LAK on r2SCAN geometries run on amorphous InGaZnO4 of low density (5.53 g/cm³), O atom (bonded to 3 Ga; to 1 In and 3 Ga without the defect; 3.71 Å from the defect) at an O vacancy holding one H (charge +1; as H on metal; the missing O was bonded to 3 Ga and 1 Zn; nearest metals Ga at 2.1 Å, Zn at 2.2 Å, Ga at 2.4 Å, Ga at 2.5 Å and Ga at 3.1 Å) (remark: such values missed their lab check; a learned potential made the glass; the structure isn't a minimum in HSE06) finished: ¹⁷O quadrupole coupling constant (C_Q) = 4.37 MHz
HSE06 (relaxed in HSE06) run on chlorine interstitial (Cl_i) in a-In-Ga-Zn-O with In:Ga:Zn = 5:1:6, mean over sites, Fermi level at the conduction band minimum, against ½Cl2 (remark: a learned potential made the glass; not checked against measurements) finished: energy of formation for charge state -1 = -0.47 eV
r2SCAN ΔSCF run on amorphous In-Zn oxide (In:Zn = 1:1), In atom (neighbours O at 2.00, 2.11, 2.20 and 2.23 Å; H at 1.84 Å; nearest metal Zn at 3.17 Å; 1.84 Å from the defect) at an O vacancy holding two H (charge +2; as one H on metal and a hydroxyl; the missing O was bonded to 4 In; nearest metals In at 1.9 Å, In at 2.2 Å, In at 2.3 Å, In at 2.3 Å and Zn at 3.5 Å) (remark: not checked against measurements; a learned potential made the glass; without the cell's charged background, about 0.2 eV higher per unit of positive charge) finished: In 3d core-level shift (CLS) from the mean In binding energy in the pristine film = 0.32 eV
PBEsol on r2SCAN geometries run on Rh (space group #225), substitutional Au on the Rh site at the maximum of the generalized stacking fault energy (GSFE) curve for 1/6[11-2] slip on the (111) plane (remark: not checked against measurements) finished: segregation energy at the site closest to the fault plane (negative = bound) = -0.176 eV
RPBE run on C in place of Si at the CoSi(001) (B20) / TiN(111) (Ti-terminated) coincidence interface, one solute atom per 1.15 nm², matched at 6:15 surface cells, rotated by 0°, TiN strained by 1.5% and -2.4% (remark: the same calculation in r2SCAN missed its lab check; an idealized interface, with no sites tried inside the TiN; the interface was relaxed in a higher electronic state; the conductor would break within itself first) finished: Rice-Wang embrittlement energy per solute atom, signed negative for embrittlers and positive for cohesion enhancers, solute ending up on the TiN fracture surface = 0.47 eV
HSE06 ΔSCF on r2SCAN+rVV10 geometries run on hydroxyl-terminated α-Al2O3(0001) at a bridging OH coverage of 15.3 nm⁻², Hf atom (in C3H9HfO3; bonded to 3 O, and to 3 O of the surface) of the adsorbed product of the step O-H* + Hf(OMe)4 → O-Hf(OMe)3* + MeOH, coverage 0.73 per nm² (remark: not checked against measurements; the product may have lower forms; less sure for a transition metal in a compound) finished: core-level Hf 4f7/2 binding-energy shift (relative to Hf bonded to 4 O in gaseous Hf(OMe)4) = -1.62 eV
BEEF-vdW on rescaled rev-vdW-DF2 geometries run on substitutional N at the Ta site 0.8 Å below the Si-terminated TaSi2(10-12) surface, N relaxes off the site (remark: the same calculation in rev-vdW-DF2 missed its lab check on pure metals; a host atom moved far off its site; metastable, as a structure with a displaced host atom lies lower) finished: formation energy of substitutional N at the Ta site relative to NH3(g) − 3/2 H2(g) and Ta(s) = 3.10 eV, segregation energy relative to the equivalent site 4.2 Å below the surface (negative if this site is favored) = -2.06 eV
PBEsol ΔSCF on r2SCAN+rVV10 geometries run on pristine MgO(100), surface Mg atom (bonded to 5 O, and to O of the adsorbate; 0.1 Å above the adsorbate-free surface's top heavy atom; one of 2 alike) beside reacted HCOOH (split into CHO2 (on Mg) and H (on O)), coverage 0.71 per nm² (remark: its calibration, in a metal, may not carry over; other products may be lower) finished: Mg 2p3/2 core-electron binding energy (CEBE) from the adsorbate-free substrate's vacuum level on a scale anchored to one measured line = 53.70 eV
DFT-r2SCAN run on zinc selenide (ZnSe) (space group #216), (110) antiphase boundary, after sliding sideways from the ideal structure finished: excess volume per unit fault area, ΔV/A = 0.153 Å
DFT (LDA) run on van der Waals stack of two identically oriented BN monolayers in the Ab Bc arrangement, under a vertical pressure of 8 GPa, sites lettered from the bottom, anions in capitals (remark: not checked against measurements) finished: E_VBM − E_vac (top side) = -5.865 eV, E_CBM − E_vac (top side) = -1.698 eV
rev-vdW-DF2//r2SCAN+rVV10 run on (10-14) MnCl2 surface, reaction Mn* + PMe3(g) → Mn(PMe3)* at a top Mn atom (originally bonded to 5 Cl), 1.58 nm² cell (remark: not checked against measurements) finished: reaction energy of ligand uptake = -1.17 eV
r2SCAN+rVV10 run on amorphous SiO2 with 4.1×10¹⁴ OH/cm², reaction O-H* + MoCl5 → O-MoCl4* + HCl at a full inhibitor layer of butanoic acid (bound by nPrCOOH + OH* → C4H7O2* + H2O; 3.4 per nm²), 1.45 nm² cell (remark: not checked against measurements; one patch of a glass that a learned potential made; the separated products may be too high; the slab has a lower form) finished: reaction energy to the fully separated products, referenced to the separated reactants = 1.36 eV
HSE06 at r2SCAN's lattice run on monoclinic ZrO2 (space group #14), complex of the H interstitial and Mg at the Zr position, charge -1, C1 symmetry, local vibrational mode: the 2nd highest of 2, a bend or wag of H across its bond to O finished: harmonic wavenumber = 1115 cm-1
r2SCAN molecular dynamics run on (2×1)-reconstructed silicon (100) surface with one chlorine atom bonded to each dimer atom, one impact of a neutral 35 eV Ar atom, incident along the normal, on a line that passes 1.91 Å from Si 1.2 Å below the top and 0.14 Å from Si 2.5 Å below the top, slab at 0 K, depths below the host's highest atom, negative above it (remark: one trajectory, not a mean) finished: projectile kinetic energy Ek at time 548.7 fs = 0.02 eV
optB88-vdW//rev-vdW-DF2 run on elementary step CH3NHCH* + * → CH3NHC* + H* on Ru(0001) (remark: the same calculation in rev-vdW-DF2 missed its lab check) finished: energy barrier for the surface reaction from the adsorbed initial state = 0.20 eV
DFT-r2SCAN run on In2O3 in the Ia-3 structure with 3.12% substitution of In by Sb (9.5×10²⁰ cm⁻³), periodic array of neutral dopants, site beside 6 O, at the undoped r2SCAN lattice, site symmetry -3 (remark: not checked against measurements; another form is close in energy, and other methods may prefer it) finished: spin-orbit-induced change in the band-filling energy EF − Ec of the undoped host at equivalent rigid-band electron doping = -0.002 eV
RPBE//rev-vdW-DF2 run on Cl-covered Mo(111) surface (atomic Cl adlayer), 1.2 nm² cell (remark: the surface itself rearranges) finished: mean reaction energy per adsorbate for forming the adlayer from Cl2(g), at 11.6 nm⁻² = -1.82 eV, mean reaction energy per adsorbate for forming the adlayer from Cl2(g), at 12.5 nm⁻² = -1.68 eV, mean reaction energy per adsorbate for forming the adlayer from Cl2(g), at 13.3 nm⁻² = -1.51 eV, mean reaction energy per adsorbate for forming the adlayer from Cl2(g), at 15.0 nm⁻² = -1.23 eV
scalar-relativistic r2SCAN run on single gas-phase pair of neutral V and Rb atoms, lowest electronic state found, relative to the separate atoms (remark: not checked against measurements) finished: interatomic potential at 0.6 Å = 832.5 eV, interatomic potential at 0.7 Å = 507.6 eV, interatomic potential at 0.8 Å = 315.1 eV
DFT-PBEsol run on (10-10)-plane 180° domain wall of wz-CdS, the zigzag inversion boundary IDB* (remark: not checked against measurements) finished: domain wall energy per unit area = 103.1 mJ/m², barrier to domain-wall propagation by one step, whole wall moving together = 184.7 mJ/m², polarization difference across the domain wall = 106.8 μC/cm²
CCSD(T)//ωB97X-D3(BJ) run on gas-phase abstraction from TiCl4 by atomic hydrogen to form TiCl3 and HCl (remark: the same calculation in ωB97M-V missed its lab check on transition metals' reaction enthalpies) finished: ΔrH(298 K) = -59.4 kJ/mol
LDA on r2SCAN+rVV10 geometries run on unsupported ultrathin film of rutile-phase TiO2 (P42/mnm) consisting of 4 cation planes parallel to (110), 2×1 cell, with 1 H2O taken up on each face per 38 Å² cell (remark: the same calculation in r2SCAN+rVV10 missed its lab check) finished: surface formation energy (mean of both faces, relative to the crystal and free H2O at 0 K) = 0.27 J m⁻², mean H2O uptake energy per molecule, relative to the adsorbate-free film (negative if downhill) = -1.195 eV
B2GP-PLYP-D3(BJ)//ωB97X-D3(BJ) run on gas-phase dissociation PMe2(NHMe) → PMe2 + NHMe (remark: not checked against measurements) finished: energy required to break the bond at T = 0 K = 3.14 eV
PBEsol ΔSCF on HSE06 geometries run on Si(001) with an overlayer of SiO2 (model 2), Si atom (bonded to 1 H at 1.55 Å, 1 O at 1.73 Å and 3 Si at 2.40 to 2.52 Å; bonded to the added H; 2.0 Å into the Si from the interface) at interstitial H (charge -1; 2.5 Å into the Si from the interface) in a stack (remark: atoms' shifts narrowly missed their lab check; one small model of the interface; the frozen core made Si's shifts 12% too large in test molecules) finished: Si 2p CLS vs. the average BE inside defect-free Si = 0.29 eV, Si 2p core-level shift in the initial-state approximation, relative to the average for atoms inside the silicon in the absence of the defect = 0.07 eV, final-state shift ΔEFS(Si 2p) from the mean line inside defect-free Si = 0.22 eV
r2SCAN-D4//ωB97X-D3(BJ) run on gas-phase EI fragmentation HfClBr + e⁻ → [HfBr]⁺ + Cl + 2e⁻ (remark: not checked against measurements) finished: thermochemical onset at 0 K = 12.19 eV